Computed values

GaAs (F-43m), ordered alloy with Si on 1 of 8 As sites, neutral Ga8As7Si cell of symmetry F-43m, in shear on (111) along [11-2], other stresses relaxed by r²SCAN -> d_min(Ga–As) at peak stress (neighbor pairs of the unstrained lattice) 2.42 Å, maximum Ga–As bond length at peak stress (bonds as defined in the unstrained crystal) 2.57 Å, d_min(Ga–Si) at peak stress (neighbor pairs of the unstrained lattice) 2.38 Å, maximum Ga–Si bond length at peak stress (bonds as defined in the unstrained crystal) 2.48 Å